Simulation summary

r2SCAN with spin-orbit coupling gives ZnBe2Se3 (Cc) an overall share of the valence edge's spins on one axis in r2SCAN of 51 %, a spin splitting at the conduction edge in r2SCAN of 0.000 meV, a linear coefficient of the conduction edge's spin splitting in r2SCAN of 0.02 eV Å, a share of Rashba's pattern in the conduction edge's spins in r2SCAN of 0.00 % and a valley splitting of the valence edge in r2SCAN of 0.000 meV. r2SCAN with spin-orbit coupling predicts that MgHgCd2Se4 (I-42m, No. 121) has an overall share of the valence edge's spins on one axis in r2SCAN of 50 %, a spin splitting at the conduction edge in r2SCAN of 0.000 meV, a linear coefficient of the conduction edge's spin splitting in r2SCAN of 0.03 eV Å, a share of Rashba's pattern in the conduction edge's spins in r2SCAN of 0.00 % and a valley splitting of the valence edge in r2SCAN of 0.000 meV. r2SCAN with spin-orbit coupling predicts that Cd2SnSiAs4 (I-4, No. 82) has an overall share of the valence edge's spins on one axis in r2SCAN of 50 %, a spin splitting at the conduction edge in r2SCAN of 0.000 meV, a linear coefficient of the conduction edge's spin splitting in r2SCAN of 0.03 eV Å, a share of Rashba's pattern in the conduction edge's spins in r2SCAN of 0.00 % and a valley splitting of the valence edge in r2SCAN of 0.000 meV. r2SCAN with spin-orbit coupling predicts that Zn3TeSe2 (Imm2, No. 44) has an overall share of the valence edge's spins on one axis in r2SCAN of 87 %, a spin splitting at the conduction edge in r2SCAN of 0.000 meV, a linear coefficient of the conduction edge's spin splitting in r2SCAN of 0.05 eV Å, a share of Rashba's pattern in the conduction edge's spins in r2SCAN of 0.00 % and a valley splitting of the valence edge in r2SCAN of 0.000 meV.